1. Si(100)-2×1 fully terminated by H–Si–Si–H dimers, reaction Si-H* + Ta(OEt)5 → Si-Ta(OEt)4* + EtOH (ligand exchange on a hydrogen-ended surface), 1.18 nm² cell: r2SCAN+rVV10 (remark: not checked against measurements; crowded by its periodic images) activation barrier (from the adsorbed state) 1.02 eV, transition-state energy (relative to the separated reactants) 0.20 eV, reverse barrier (from the adsorbed products) 0.41 eV
2. α-cristobalite SiO2(101) with 4.9 single silanols per nm², reaction Y-O-H* + ZnEt2 → Y-O-ZnEt* + C2H6 (next cycle's ligand exchange; following O-H* + YCp3 → O-Y(C5H5)2* + CpH and then O-Y(C5H5)2* + H2O → O-Y(C5H5)(OH)* + CpH and then O-Y(C5H5)(OH)* + H2O → O-Y(OH)2* + CpH; the grafted Y is bonded to three O and one OH of the surface), 1.63 nm² cell: HSE06-D3(BJ)//r2SCAN+rVV10 (remark: r2SCAN+rVV10 missed its lab check on barriers; a surface group had already gained or lost an atom, unlike in the equation; the reference surface relaxed to a lower form; the starting fragment isn't quite the equation's) activation barrier (from the adsorbed state) 1.34 eV, transition-state energy (relative to the separated reactants) 0.35 eV, reverse barrier (from the adsorbed products) 1.70 eV, overall barrier (largest rise from any state to a later one, desorption included) 1.34 eV